Computed values

According to LDA, the (100) face of calcium manganese sulfide CaMn5S6 (C2/m, No. 12) (16.6 Å film) (remark: not the ground state; doubtful: it includes the strain energy of another functional's geometry) has a surface energy σ of 1.1 J m-2.

According to r2SCAN+D3(BJ)-ATM, a neutral Al-on-As antisite defect (next to 1 Al and 3 In) in indium gallium aluminum arsenide In2Ga2AlAs5 (R3m, No. 160) (40-atom cell) (remark: doubtful) has a net magnetic moment of the simulation cell (spin only) of 0.222 μ_B and a largest atomic spin magnetic moment of 0.022 μ_B.

According to PBE+U, NiWO4 (P2/c) has a net magnetization of 0.3 μB/atom.

According to PBE+D3, an ultrathin sheet of hexagonal gallium(II) telluride (P63/mmc, No. 194) (2 layers) has an electron affinity (EA) of 4.0 eV.